Calculations on Cu2SnS3 (dicopper tin trisulfide) (Cc) (+2.4% biaxial strain parallel to (001), zero out-of-plane strain) with r²SCAN yield a strain-induced change in total energy of 11.23 meV/atom and a mean biaxial stress (tension positive) of 3.789 GPa.